According to HSEsol, trigonal CaYZn2Ge2 (P-3m1) (with the lattice vectors of CaYCu2Ge2) has a lowest zone-center optical phonon frequency (negative if imaginary) of 61.15 cm-1.